MoO2Cl2* → MoO2Cl* + Cl* on Mo(110) already carrying 7.1 × 10¹⁴ CH3/cm², 1.12 nm² cell
functional: harmonic transition-state theory on rev-vdW-DF2
remark: this method missed its lab check on clean surfaces' barriers; the layer rearranges into a higher form than its reference, and a lower one may exist; may be too fast, as any rise to the separated fragments isn't counted
log10 of the forward rate constant in s⁻¹ at 200 °C: 10.1
log10 of the forward rate constant in s⁻¹ at 300 °C: 10.5
log10 of the forward rate constant in s⁻¹ at 400 °C: 10.9
log10 γ (reaction probability per gas-phase collision with the surface, no blocking by the layer, 300 °C): 0.0

the gas-phase dissociation SiMe2(NH2)2 → SiMe2(NH2) + NH2
functional: PBE0-D3(BJ)//ωB97X-D3(BJ)
remark: not checked against measurements
ΔE_diss(0 K): 4.47 eV

gas-phase dissociative electron attachment e⁻ + WO2Me2 → WO2Me + CH3⁻
functional: PBE0-D3(BJ)//ωB97X-D3(BJ)
remark: not checked against measurements
thermochemical threshold at 0 K: 3.59 eV

molecular O2 at an interstitial site in a-In-Zn-O (In:Zn atomic ratio 1:5), at a site beside a void where it rests at charge 0 as a triplet O2 molecule, with O bonded to no metal, and O bonded to Zn at 2.27 Å
functional: HISS
remark: a learned potential made the glass; not checked against measurements, and a related check on crystals missed; one site in one model
U_eff: -0.03 eV